Simulation summary

Within r2SCAN meta-GGA, Ti2Ir5Ge (space group Pbam, no. 55) is found to have an average net Bader charge per Ti atom of 1.63 e, an average net Bader charge per Ir atom of -0.74 e and an average net Bader charge per Ge atom of 0.46 e.
Within r2SCAN meta-GGA, PdAu2Zn2 (space group R-3m, no. 166) is found to have an average net Bader charge per Pd atom of -0.25 e, an average net Bader charge per Au atom of -0.46 e and an average net Bader charge per Zn atom of 0.59 e.
SrYAgSeS2 (space group Cmcm, no. 63) was studied in r2SCAN meta-GGA, where its average net Bader charge per Ag atom equals 0.14 e, its average net Bader charge per Sr atom equals 1.56 e, its average net Bader charge per Y atom equals 2.01 e, its average net Bader charge per Se atom equals -1.15 e and its average net Bader charge per S atom equals -1.28 e.
Within r²SCAN+rVV10, C30H22Fe2N4O4 (space group P-1, no. 2) is found to have an average net Bader charge per N atom of -1.55 e, an average net Bader charge per H atom of 0.09 e, an average net Bader charge per Fe atom of 0.82 e, an average net Bader charge per C atom of 0.25 e and an average net Bader charge per O atom of -1.22 e.
RbNaIn2Br8 (space group I-4m2) was studied in r²SCAN+rVV10, where its average net Bader charge per Rb atom equals 0.85 e, its average net Bader charge per Na atom equals 0.91 e, its average net Bader charge per In atom equals 1.47 e and its average net Bader charge per Br atom equals -0.59 e.
NH4MoO3(IO3) (space group Pna21, no. 33) was studied in r²SCAN+U, where its average net Bader charge per N atom equals -1.17 e, its average net Bader charge per H atom equals 0.51 e, its average net Bader charge per Mo atom equals 2.85 e, its average net Bader charge per I atom equals 2.72 e and its average net Bader charge per O atom equals -1.07 e.
Zr4Fe3Ru (space group P4/mmm, no. 123) was studied in r2SCAN meta-GGA, where its average net Bader charge per Zr atom equals 1.31 e, its average net Bader charge per Fe atom equals -1.23 e and its average net Bader charge per Ru atom equals -1.58 e.
K3AuCl6 (space group P21/c, no. 14) was studied in r²SCAN+rVV10, where its average net Bader charge per K atom equals 0.86 e, its average net Bader charge per Au atom equals 0.85 e and its average net Bader charge per Cl atom equals -0.57 e.
KMoF4 (space group P-1) was studied in r²SCAN+U, where its average net Bader charge per K atom equals 0.91 e, its average net Bader charge per Mo atom equals 2.18 e and its average net Bader charge per F atom equals -0.77 e.
Pb2SnCl8 (space group C2/m, no. 12) was studied in r²SCAN+rVV10, where its average net Bader charge per Pb atom equals 1.39 e, its average net Bader charge per Sn atom equals 2.15 e and its average net Bader charge per Cl atom equals -0.61 e.
KCuGa2Cl8 (space group P-3, no. 147) was studied in r²SCAN+rVV10, where its average net Bader charge per K atom equals 0.90 e, its average net Bader charge per Cu atom equals 0.73 e, its average net Bader charge per Ga atom equals 1.63 e and its average net Bader charge per Cl atom equals -0.61 e.
CsAuI2Cl (space group I4/mmm, no. 139) was studied in r²SCAN+rVV10, where its average net Bader charge per Cs atom equals 0.85 e, its average net Bader charge per Au atom equals 0.24 e, its average net Bader charge per I atom equals -0.27 e and its average net Bader charge per Cl atom equals -0.55 e.
Within r2SCAN meta-GGA, AuSbTeO6 (space group P-31c, no. 163) is found to have an average net Bader charge per Au atom of 0.74 e, an average net Bader charge per Sb atom of 3.00 e, an average net Bader charge per Te atom of 3.31 e and an average net Bader charge per O atom of -1.18 e.
Within r2SCAN meta-GGA, Pd5Zn2Al (space group Pbam, no. 55) is found to have an average net Bader charge per Pd atom of -0.60 e, an average net Bader charge per Zn atom of 0.53 e and an average net Bader charge per Al atom of 1.94 e.
Y2Pt3ZnGa4 (space group P-4m2, no. 115) was studied in r2SCAN meta-GGA, where its average net Bader charge per Y atom equals 1.82 e, its average net Bader charge per Pt atom equals -1.59 e, its average net Bader charge per Zn atom equals 0.05 e and its average net Bader charge per Ga atom equals 0.27 e.
BaNiPdGe2 (space group I-4m2) was studied in r2SCAN meta-GGA, where its average net Bader charge per Ba atom equals 1.32 e, its average net Bader charge per Ni atom equals -0.21 e, its average net Bader charge per Pd atom equals -0.63 e and its average net Bader charge per Ge atom equals -0.24 e.
FeRhIr (space group I4mm, no. 107) was studied in r2SCAN meta-GGA, where its average net Bader charge per Fe atom equals 0.67 e, its average net Bader charge per Rh atom equals -0.24 e and its average net Bader charge per Ir atom equals -0.43 e.
Na4NpO4(OH)3·2H2O (space group P-1, no. 2) was studied in r2SCAN meta-GGA, where its average net Bader charge per Na atom equals 0.89 e, its average net Bader charge per Np atom equals 2.91 e, its average net Bader charge per O atom equals -1.19 e and its average net Bader charge per H atom equals 0.60 e.
Within r²SCAN+rVV10, Sr5As2OSe (space group Cmc21, no. 36) is found to have an average net Bader charge per Sr atom of 1.43 e, an average net Bader charge per As atom of -2.05 e, an average net Bader charge per O atom of -1.52 e and an average net Bader charge per Se atom of -1.52 e.
Ba6RhAg2 (space group P21/c, no. 14) was studied in r2SCAN meta-GGA, where its average net Bader charge per Ba atom equals 0.82 e, its average net Bader charge per Rh atom equals -1.87 e and its average net Bader charge per Ag atom equals -1.54 e.
Within r2SCAN meta-GGA, Y4RhAl (space group F-43m, no. 216) is found to have an average net Bader charge per Y atom of 1.14 e, an average net Bader charge per Rh atom of -2.72 e and an average net Bader charge per Al atom of -1.64 e.
BaAg3 (space group Pmmn) was studied in r2SCAN meta-GGA, where its average net Bader charge per Ba atom equals 1.26 e and its average net Bader charge per Ag atom equals -0.42 e.
Sr4Nb2O9 (space group P1, no. 1) was studied in r2SCAN meta-GGA, where its average net Bader charge per Sr atom equals 1.61 e, its average net Bader charge per Nb atom equals 2.82 e and its average net Bader charge per O atom equals -1.34 e.
InGa2Al2 (space group C2/m, no. 12) was studied in r2SCAN meta-GGA, where its average net Bader charge per In atom equals 0.34 e, its average net Bader charge per Ga atom equals -1.12 e and its average net Bader charge per Al atom equals 0.95 e.